Ni2CuSn [I-4m2, tetragonal] by BEEF-vdW -> formation enthalpy -0.09 eV atom⁻¹
TiAlSi [P3212, trigonal] by PET-OMat-S (machine-learned potential) (remark: without LO-TO splitting) -> maximum zone-center phonon frequency (no LO-TO splitting) 375 1/cm
Cd3Zn3SeTe5 [P3m1], at 1.5 GPa by Stillinger-Weber (force field) -> volume per atom 29.1 Å3/atom
Mn2RhB2 [Cmmm, orthorhombic] by LAK (remark: doubtful: it includes the strain energy of another functional's geometry) -> formation enthalpy -0.36 eV atom⁻¹
Cr7Ge [Pm-3, cubic], -1% (001) biaxial strain by HISS -> volume per atom 11.1 Å3/atom
Heusler HfPd2Sn, +0.8% (001) biaxial strain by r2SCAN+D3(BJ)+SOC -> volume per atom 17.3 Å3/atom
BaCa2As2 [P-3m1], on the lattice of BaCa2P2 by r²SCAN -> mean nearest-neighbor separation 2.988 Å, avg. NN distance at the As site (4 neighbors) 2.917 Å
Ga2SSeTe [Cm, monoclinic] by r²SCAN -> volume per atom 26.7 Å3/atom
SrIr2In2 [I4/mmm, tetragonal] by PET-OMat-S (machine-learned potential) -> bulk modulus B 96 GPa
KLuO2 [P63/mmc, hexagonal], strained +2.25% in shear between [1-100] and [11-20] by MACE-MPA-0 (machine-learned potential) (remark: without LO-TO splitting) -> maximum zone-center phonon frequency (no LO-TO splitting) 518 1/cm
ordered GaP0.8Sb0.2 [Imm2, orthorhombic], -0.5% (100) biaxial strain by PBEsol (remark: without LO-TO splitting) -> maximum zone-center phonon frequency (no LO-TO splitting) 379 1/cm
TaZrVN3 [P3, trigonal] by PBEsol -> resistivity ρ at 300 K 44.5 μΩ-cm
dialuminum trisulfide [I41md, tetragonal] by DSH -> calculated bandgap energy 5.21 eV; vs experiment: Al2S3 (wurtzite): band gap 4.1 eV (298 K)
AlB2PAs2 [Imm2, orthorhombic], 10 GPa by PBEsol -> minimum optical phonon frequency ω_min at the Γ point (imaginary modes negative) 125.4 1/cm, Tr(κL)/3 at 300 K 108.9 W m-1 K-1, average lattice thermal conductivity of the isotopically pure crystal at 300 K 109.8 W m-1 K-1
InS [Pnnm], -4.5% biaxial strain in the (010) plane, other dimensions held by r²SCAN -> elastic strain energy 23.18 meV per atom, average in-plane stress (tensile positive) -3.702 GPa
MnGaF6 [R-3, rhombohedral] by PBEsol -> magnetic moment per atom 0.50 Bohr magnetons per atom
IrPTe [P213, cubic] by HSE06 -> formation enthalpy -0.70 eV atom⁻¹
MgBeSnPbP2As2 [P1, triclinic] by HISS+SOC -> calculated bandgap energy 0.99 eV
cubic manganese hexafluorozirconate by HSE06 -> maximum spin magnetic moment on a single atom 4.489 Bohr magnetons
Cu3Au-type Ni3Sn, uniaxially strained by +1.6% along [001] by WC -> DOS near EF (about ±0.2 eV) 0.692 states/eV per atom, mean Fermi speed 1.472 10⁵ m/s
HfNbV2N4 [P3m1, trigonal] by r2SCAN+rVV10 -> volume per atom 9.8 Å3/atom
InGaMgO4 [R3m, rhombohedral] by PET-MAD-S 1.6 (machine-learned potential) -> minimum optical phonon frequency ω_min at the Γ point (imaginary modes negative) 103.7 1/cm
Ti2VSi2 [P4/mbm, tetragonal], uniaxially strained by +0.5% along [110] by BEEF-vdW -> calculated bandgap energy 0.00 eV
Sr2YInAg2Se6 [Cm] by r²SCAN -> bulk modulus B 54 GPa
Ta3W6NbNi2 [Immm, orthorhombic] by PET-OMat-S (machine-learned potential) -> formation enthalpy 0.07 eV atom⁻¹
AlSiP [Cm, monoclinic] by r²SCAN -> average high-frequency dielectric constant 9.039, long-wavelength refractive index n∞ averaged over polarisation directions 3.006
dibarium silicate [I4/mmm, tetragonal] by r²SCAN -> calculated bandgap energy 3.41 eV
Li2ZnSiS4 [I-42m, tetragonal] by HSE06 -> calculated bandgap energy 3.94 eV; vs experiment: Li2ZnSiS4 (orthorhombic): band gap 3.9 eV
Ga2AlBAs4 [P-42m, tetragonal] by HSEsol -> calculated direct band gap 1.666 eV
CdZn2S3 [Cc], at 8 GPa by r²SCAN -> minimum optical phonon frequency ω_min at the Γ point (imaginary modes negative) 43.89 1/cm, average high-frequency dielectric constant 5.506, long-wavelength refractive index n∞ averaged over polarisation directions 2.346
rhombohedral Sb2Te3 [R-3m], +1.6% uniaxial strain along [1-100], other dimensions held by r2SCAN0+SOC -> calculated direct band gap 0.563 eV
SrCaAu2Sb2 [Cm] by r2SCAN+SOC -> volume per atom 27.4 Å3/atom